Simulation summary

We ran LAK on Ba₃CuN₂O (P4/mmm, No. 123) (remark: doubtful: a missing or small moment may come from starting with too little spin, or none) and found that its density of states within about 0.2 eV of the Fermi level is 0.503 states/eV per atom.

We ran HSE06 on RhCu₃ (Cmmm, No. 65) and found that its density of states within about 0.2 eV of the Fermi level is 0.511 states/eV per atom and its mean Fermi velocity is 5.148 10⁵ m/s.

When TaWMoRh (P4mm, No. 99) is calculated with r²SCAN, the density of states within about 0.2 eV of the Fermi level is 0.880 states/eV per atom, the mean Fermi velocity is 3.492 10⁵ m/s, the Drude plasma energy (mean over directions) is 4.872 eV, the Drude plasma energy (in the basal plane) is 4.973 eV, the Drude plasma energy (along c) is 4.665 eV and the resistivity times mean free path, ρλ (mean over directions) is 9.117 10⁻¹⁶ Ω m².

When LaCd₂ (P6/mmm, No. 191) is calculated with LDA+SOC, the density of states within about 0.2 eV of the Fermi level is 0.680 states/eV per atom and the mean Fermi velocity is 5.010 10⁵ m/s.